According to optB88-vdW on rev-vdW-DF2 geometries, an ordered monolayer of the thiol C11H22S (R-SH → RS* + ½ H2, R = undec-10-enyl) on clean RuAl(110) surface (molecules packed at 5.32 per nm², 2 to a cell) (remark: not checked against measurements; r2SCAN+rVV10's magnetism here may be an artefact) has a ΔE_rxn per molecule (vs uncoated surface + gas, negative if favourable) of -3.10 eV.
According to r2SCAN+rVV10 on rev-vdW-DF2 geometries, an ordered monolayer of the phosphonic acid C6H7O3P (R-PO(OH)2 → RPO3H* + H*, R = phenyl, H* on a surface anion) on bare tetragonal SrTiO3(001), SrO-ended (molecules packed at 2.2 per nm², 2 to a cell) (remark: not checked against measurements; protons moved, so the layer isn't quite the equation's product; includes a rearrangement of the surface) has a ΔE_rxn per molecule (vs uncoated surface + gas, negative if favourable) of -3.88 eV.
According to optB88-vdW on rev-vdW-DF2 geometries, an ordered monolayer of the alcohol C4H10O (R-OH → RO* + H*, R = butyl, H* on a surface anion) on clean GaN(10-10) surface (molecules packed at 3.04 per nm², 1 to a cell) (remark: not checked against measurements) has a ΔE_rxn per molecule (vs uncoated surface + gas, negative if favourable) of -3.04 eV.
At the optB88-vdW on rev-vdW-DF2 geometries level, an ordered monolayer of the silanetriol C12H28O3Si (O-H* + R-Si(OH)3 → O-Si(OH)2R* + H2O, R = dodecyl) on hydroxylated monoclinic ZrO2(-111), with 4.5 bridging OH per nm² (4.51 molecules per nm², 2 per cell) (remark: not checked against measurements; the silanes aren't cross-linked; includes a rearrangement of the surface) shows a ΔE_rxn per molecule (vs uncoated surface + gas, negative if favourable) of -2.39 eV.
At the BEEF-vdW on rev-vdW-DF2 geometries level, an ordered monolayer of the thiol C6HF5S (R-SH → RS* + H*, R = pentafluorophenyl, H* on a surface anion) on uncoated rutile-phase SnO2(110) (molecules packed at 3.11 per nm², 2 to a cell) (remark: not checked against measurements; sensitive to the slab's thickness) shows a ΔE_rxn per molecule (vs uncoated surface + gas, negative if favourable) of -1.64 eV.
At the optB88-vdW on rev-vdW-DF2 geometries level, an ordered monolayer of the carboxylic acid C12H24O3 (R-COOH → RCOO* + ½ H2, R = 11-hydroxyundecyl) on Rh(111) (clean surface) (molecules packed at 4.02 per nm², 1 to a cell) (remark: not checked against measurements) shows a ΔE_rxn per molecule (vs uncoated surface + gas, negative if favourable) of -2.28 eV.
At the r2SCAN+rVV10 on rev-vdW-DF2 geometries level, an ordered monolayer of the sulfonic acid C4H10O3S (R-SO3H → RSO3* + ½ H2, R = butyl) on Au(111) (clean surface) (molecules packed at 4.58 per nm², 1 to a cell) (remark: not checked against measurements; without the herringbone reconstruction) shows a ΔE_rxn per molecule (vs uncoated surface + gas, negative if favourable) of -0.58 eV and a φ (uncoated substrate) of 5.25 eV.
According to BEEF-vdW on rev-vdW-DF2 geometries, an ordered monolayer of the thiol C6HF5S (R-SH → RS* + H*, R = pentafluorophenyl, H* on a surface anion) on clean AlN(10-10) surface (molecules packed at 2.59 per nm², 2 to a cell) (remark: not checked against measurements) has a ΔE_rxn per molecule (vs uncoated surface + gas, negative if favourable) of -3.25 eV.
According to BEEF-vdW on rev-vdW-DF2 geometries, an ordered monolayer of the phosphonic acid C12H27O3P (R-PO(OH)2 → RPO3H* + ½ H2, R = dodecyl) on Al(111) (clean surface) (molecules packed at 3.63 per nm², 1 to a cell) (remark: not checked against measurements; a thicker slab binds a little more weakly) has a ΔE_rxn per molecule (vs uncoated surface + gas, negative if favourable) of -2.98 eV.
At the r2SCAN+rVV10 on rev-vdW-DF2 geometries level, an ordered monolayer of the carboxylic acid C19H38O2 (R-COOH → RCOO* + ½ H2, R = octadecyl) on Ta-terminated (0001) face of θ-TaN (molecules packed at 5.38 per nm², 2 to a cell) (remark: not checked against measurements; the uncoated surface has a lower, rebuilt form; a carboxylate has bent over, and binds through its carbon too) shows a ΔE_rxn per molecule (vs uncoated surface + gas, negative if favourable) of -4.41 eV.
According to r2SCAN+rVV10 on rev-vdW-DF2 geometries, an ordered monolayer of the sulfonic acid C10H5F17O3S (R-SO3H → RSO3* + H*, R = 1H,1H,2H,2H-perfluorodecyl, H* on a surface anion) on clean MgO(100) surface (molecules packed at 3.25 per nm², 2 to a cell) (remark: not checked against measurements) has a ΔE_rxn per molecule (vs uncoated surface + gas, negative if favourable) of -3.13 eV.
At the optB88-vdW on rev-vdW-DF2 geometries level, an ordered monolayer of the phosphonic acid C4H11O3P (R-PO(OH)2 → RPO3H* + H*, R = butyl, H* on a surface anion) on uncoated rutile-phase TiO2(110) (molecules packed at 3.49 per nm², 2 to a cell) (remark: not checked against measurements; sensitive to the slab's thickness; protons moved, so the layer isn't quite the equation's product) shows a ΔE_rxn per molecule (vs uncoated surface + gas, negative if favourable) of -2.87 eV.
According to BEEF-vdW on rev-vdW-DF2 geometries, an ordered monolayer of the amine C18H39N (R-NH2 → RNH2*, R = octadecyl) on Re(0001) (clean surface) (molecules packed at 3.81 per nm², 1 to a cell) (remark: not checked against measurements) has a ΔE_rxn per molecule (vs uncoated surface + gas, negative if favourable) of -1.87 eV and a φ (uncoated substrate) of 5.23 eV.
At the BEEF-vdW on rev-vdW-DF2 geometries level, an ordered monolayer of the phosphonic acid C10H6F17O3P (R-PO(OH)2 → RPO3H* + ½ H2, R = 1H,1H,2H,2H-perfluorodecyl) on bare WC(0001), ending in W (molecules packed at 2.28 per nm², 1 to a cell) (remark: not checked against measurements) shows a ΔE_rxn per molecule (vs uncoated surface + gas, negative if favourable) of -2.71 eV and a φ (uncoated substrate) of 5.11 eV.
At the rev-vdW-DF2 level, an ordered monolayer of the phosphonic acid C7H9O3P (R-PO(OH)2 → RPO3H* + H*, R = benzyl, H* on a surface anion) on bare (0001)-oriented α-Al2O3 substrate (molecules packed at 5.11 per nm², 2 to a cell) (remark: not checked against measurements; protons moved, so the layer isn't quite the equation's product; the molecules pull a cation off the surface, and may etch it) shows a ΔE_rxn per molecule (vs uncoated surface + gas, negative if favourable) of -3.42 eV and an energy change per unit area on reaction of the gas with the uncoated surface (negative if energy is released) of -17.5 eV/nm².
According to BEEF-vdW on rev-vdW-DF2 geometries, an ordered monolayer of C6H6O (R-OH → RO* + H*, R = phenyl, H* on a surface anion) on bare wurtzite ZnO(10-10) (molecules packed at 2.39 per nm², 2 to a cell) (remark: not checked against measurements) has a ΔE_rxn per molecule (vs uncoated surface + gas, negative if favourable) of -1.73 eV.